* a-SiO2 with an OH site density of 4.1 sites/nm², reaction O-H* + HfCp2Me2 → O-Hf(C5H5)2Me* + CH4 (HfCp2Me2 = bis(cyclopentadienyl)dimethylhafnium), 1.45 nm² cell, gas at 10 Pa: transition-state theory on HSE06-D3(BJ)//r2SCAN+rVV10 (remark: r2SCAN+rVV10 missed its lab check on sticking probabilities; a lower path may exist; one patch of a glass that a learned potential made; the slab has a lower form) log10 of the net rate per site in s⁻¹ at 150 °C, for this reaction in the absence of competing ones 4.1, log10 of the net rate per site in s⁻¹ at 250 °C, for this reaction in the absence of competing ones 4.1, log10 of the net rate per site in s⁻¹ at 350 °C, for this reaction in the absence of competing ones 4.0, log10 of the net rate per site in s⁻¹ at 450 °C, for this reaction in the absence of competing ones 3.7